Simulation summary

According to DFT (LDA), a neutral Mg vacancy (6-fold site) in Mg3Ni4P4 (space group C2/m) (33-atom cell) has a density of states within about 0.4 eV of the Fermi level of 0.442 states/eV per atom.
According to DFT (LDA), a neutral Ta interstitial in K3Ta2PbO9 (space group P-3m1) (30-atom cell) has a density of states within about 0.4 eV of the Fermi level of 0.081 states/eV per atom.
At the hybrid DFT (HSE06) level, tetragonal Ba2 Bi1 (space group I4/mmm, tetragonal) shows a density of states within about 0.4 eV of the Fermi level of 0.441 states/eV per atom.
According to DFT (r2SCAN), TiIrSi (space group P31m) has a density of states within about 0.4 eV of the Fermi level of 0.574 states/eV per atom.
According to rev-vdW-DF2, substitutional tantalum on the zirconium site (next to 4 Al, 4 Pd and 4 Zr) in tetragonal Al1 Pd2 Zr3 (space group P4/mmm, tetragonal) (substituted fraction x = 1/12) has a density of states within about 0.4 eV of the Fermi level of 0.872 states/eV per atom.
According to hybrid DFT (HSE06), a neutral missing lanthanum atom (3-fold site) in tetragonal La8 Sb5 Si1 (space group I-4, tetragonal) (28-atom host supercell) has a density of states within about 0.4 eV of the Fermi level of 0.682 states/eV per atom.
At the hybrid DFT (HSE06) level, monoclinic Pt4 V1 (space group C2/m, monoclinic) shows a density of states within about 0.4 eV of the Fermi level of 0.814 states/eV per atom.
At the DFT (PBEsol) level, trigonal B2 Ca1 Pd8 Y1 (space group P-31m, trigonal) shows a density of states within about 0.4 eV of the Fermi level of 0.305 states/eV per atom.
According to DFT (r2SCAN), La5Si2Te (space group Fmmm) (remark: doubtful: this method may have relaxed the cell to another structure than the given one) has a density of states within about 0.4 eV of the Fermi level of 1.056 states/eV per atom.
At the MS-PBEl level, substitutional silver on the palladium site in rhombohedral Pd2 Sb1 Sn4 (space group R-3m, rhombohedral) (substituted fraction x = 1/8) shows a density of states within about 0.4 eV of the Fermi level of 0.448 states/eV per atom.
At the HISS level, substitutional germanium on the indium site (next to 2 Ir) in orthorhombic Ba1 In4 Ir1 (space group Pmma, orthorhombic) (substituted fraction x = 1/16) shows a density of states within about 0.4 eV of the Fermi level of 0.224 states/eV per atom.
According to DFT (r2SCAN), a neutral germanium antisite on the silicon site (next to 5 Si and 5 W) in orthorhombic Ge1 Si5 W3 (space group Fmm2, orthorhombic) (27-atom host supercell) has a density of states within about 0.4 eV of the Fermi level of 0.118 states/eV per atom.
According to DFT (r2SCAN), rhombohedral Co8 Sc1 Zr3 (space group R3m, rhombohedral) has a density of states within about 0.4 eV of the Fermi level of 1.203 states/eV per atom.
At the BEEF-vdW level, In substituting for Ag in LaPt4Ag (space group F-43m) (1 in 8) shows a density of states within about 0.4 eV of the Fermi level of 0.549 states/eV per atom.
According to hybrid DFT (HSE06), a neutral platinum antisite on the zinc site (site 2 of 2) in tetragonal Pt4 Ta1 Zn3 (space group P4/mmm, tetragonal) (32-atom host supercell) has a density of states within about 0.4 eV of the Fermi level of 0.287 states/eV per atom.
According to DFT (r2SCAN), orthorhombic Cu1 Ir1 (space group Pmmn, orthorhombic) has a density of states within about 0.4 eV of the Fermi level of 0.830 states/eV per atom.